reduced-density amorphous InGaZnO4 (ρ = 4.75 g cm⁻³), O vacancy holding one H (charge 0; as H on metal; the missing O was bonded to 2 In and 1 Zn; nearest metals In at 1.6 Å, Zn at 2.4 Å, In at 2.4 Å, Ga at 3.0 Å and In at 3.7 Å) by LAK on r2SCAN geometries (remark: not checked against measurements; a learned potential made the glass; it may ionize in a larger cell; this form is never the stable one in HSE06) => standard deviation of the complete electron paramagnetic resonance line shape from hyperfine coupling to indium, gallium and hydrogen nuclei 295.2 mT, standard deviation σ of the entire In, Ga and H hyperfine pattern in ESR after removing the nucleus with the largest contribution 69.3 mT, spin participation ratio (as a fraction of a cell of about 170 atoms) 0.053
amorphous In-Zn mixed oxide with a molar In-to-Zn ratio of 2:1, O vacancy with one H 3.1 Å away (charge 0; as H on metal; the missing O was bonded to 3 In and 1 Zn; the metals nearest to the vacant site are In at 1.8 Å, In at 2.2 Å, In at 2.2 Å, In at 3.4 Å and In at 3.5 Å) by HSE06 on r2SCAN geometries (remark: not checked against measurements; a learned potential made the glass; the structure isn't a minimum in HSE06; this form is never the stable one in HSE06) => standard deviation of the complete electron paramagnetic resonance line shape from hyperfine coupling to indium, gallium and hydrogen nuclei 175.7 mT, standard deviation σ of the entire In, Ga and H hyperfine pattern in ESR after removing the nucleus with the largest contribution 108.2 mT, spin participation ratio (as a fraction of a cell of about 170 atoms) 0.065
amorphous In-Ga-Zn oxide (In:Ga:Zn = 3:1:1), O vacancy with one H 3.0 Å away (charge 0; as H on metal; the missing O was bonded to 2 In, 1 Ga and 1 Zn; the metals nearest to the vacant site are In at 2.0 Å, In at 2.1 Å, In at 2.5 Å, Zn at 2.6 Å and Ga at 3.2 Å) by HSE06 on r2SCAN geometries (remark: not checked against measurements; a learned potential made the glass; this form is never the stable one in HSE06) => standard deviation of the complete electron paramagnetic resonance line shape from hyperfine coupling to indium, gallium and hydrogen nuclei 295.2 mT, standard deviation σ of the entire In, Ga and H hyperfine pattern in ESR after removing the nucleus with the largest contribution 144.4 mT, spin participation ratio (as a fraction of a cell of about 170 atoms) 0.047
amorphous multicomponent oxide with In, Ga and Zn cations in a mole ratio of 1:2:1, O vacancy holding one H (charge 0; as H on metal; the missing O was bonded to 1 In, 2 Ga and 1 Zn; nearest metals Ga at 1.8 Å, In at 1.9 Å, Zn at 2.6 Å, Ga at 2.6 Å and In at 3.6 Å) by LAK on r2SCAN geometries (remark: not checked against measurements; a learned potential made the glass; this form is never the stable one in HSE06) => standard deviation of the complete electron paramagnetic resonance line shape from hyperfine coupling to indium, gallium and hydrogen nuclei 126.3 mT, standard deviation σ of the entire In, Ga and H hyperfine pattern in ESR after removing the nucleus with the largest contribution 70.9 mT, spin participation ratio (as a fraction of a cell of about 170 atoms) 0.046
amorphous multicomponent oxide with In, Ga and Zn cations in a mole ratio of 2:3:1, O vacancy holding one H (charge 0; with one electron trapped on metals) by LAK on r2SCAN geometries (remark: not checked against measurements; a learned potential made the glass; such forms are almost never the stable ones; some sites may ionize in a larger cell; some sites aren't minima in HSE06; some sites have a separate and much higher structure than the next lower charge's) => average overall EPR linewidth (standard deviation) from In, Ga and H hyperfine interactions for 22 sites 245.7 mT, square root of the second central moment of the full In, Ga and H EPR hyperfine pattern, minimum over 22 sites 65.7 mT, standard deviation σ of the entire electron paramagnetic resonance spectrum due to indium, gallium and hydrogen hyperfine splittings, largest of 22 sites 851.6 mT, 1σ spread among 22 sites in the standard deviation of the whole electron spin resonance pattern due to indium, gallium and hydrogen hyperfine splittings 205.9 mT
amorphous multicomponent oxide with In, Ga and Zn cations in a mole ratio of 1:4:1, O vacancy holding one H (charge 0; as H on metal; the missing O was bonded to 1 In and 2 Ga; nearest metals Ga at 1.7 Å, In at 2.2 Å, Ga at 2.9 Å, Ga at 3.2 Å and Ga at 3.6 Å) by LAK on r2SCAN geometries (remark: not checked against measurements; a learned potential made the glass; it may ionize in a larger cell; this form is never the stable one in HSE06) => standard deviation of the complete electron paramagnetic resonance line shape from hyperfine coupling to indium, gallium and hydrogen nuclei 133.0 mT, standard deviation σ of the entire In, Ga and H hyperfine pattern in ESR after removing the nucleus with the largest contribution 13.7 mT, spin participation ratio (as a fraction of a cell of about 170 atoms) 0.032
amorphous Ga-Zn mixed oxide with a molar Ga-to-Zn ratio of 1:2, O vacancy holding one H (charge 0; as H on metal; the missing O was bonded to 2 Ga and 1 Zn; nearest metals Zn at 1.6 Å, Ga at 2.0 Å, Ga at 2.6 Å, Ga at 3.2 Å and Zn at 3.2 Å) by HSE06 on r2SCAN geometries (remark: not checked against measurements; a learned potential made the glass; it may ionize in a larger cell; this form is never the stable one in HSE06) => standard deviation of the complete electron paramagnetic resonance line shape from hyperfine coupling to indium, gallium and hydrogen nuclei 75.7 mT, standard deviation σ of the entire In, Ga and H hyperfine pattern in ESR after removing the nucleus with the largest contribution 4.5 mT, spin participation ratio (as a fraction of a cell of about 160 atoms) 0.043
amorphous multicomponent oxide with In, Ga and Zn cations in a mole ratio of 2:1:2, O vacancy with one H 3.3 Å away (charge 0; as H on metal; the missing O was bonded to 1 In, 1 Ga and 1 Zn; the metals nearest to the vacant site are In at 1.7 Å, Zn at 2.1 Å, In at 2.2 Å, Ga at 3.4 Å and In at 3.5 Å) by r2SCAN (remark: not checked against measurements; a learned potential made the glass; this form is never the stable one in HSE06) => standard deviation of the complete electron paramagnetic resonance line shape from hyperfine coupling to indium, gallium and hydrogen nuclei 417.7 mT, standard deviation σ of the entire In, Ga and H hyperfine pattern in ESR after removing the nucleus with the largest contribution 34.3 mT, spin participation ratio (as a fraction of a cell of about 160 atoms) 0.043